DFT results

According to rev-vdW-DF2, CH2CHCCHCHCHC adsorbed on the Rh (111) facet has a nearest surface Rh distance from adsorbate C of 1.97 Å and a maximum C-C bond length within the adsorbate of 1.46 Å.